Simulation summary

Calculations on a (11$\bar{2}$0)-oriented slab of CoAg (approx. thickness: 8 Å, orientation: {110} (parent cubic basis), substitution: Rh for outermost Ag) with DFT (LDA) yield a net magnetization of 1.08 Bohr magnetons per atom.
Calculations on FeAl(110) surface in Pm$\bar{3}$m, no. 221 (8.2 Å thick film) with DFT-PBE yield a net magnetization of 0.74 Bohr magnetons per atom.
Calculations on Ti2MnB6 in R-3m with r2SCAN+rVV10 yield a net magnetization of 0.34 Bohr magnetons per atom.
With WC, we obtain for GdY in P-6m2 a net magnetization of 3.80 Bohr magnetons per atom.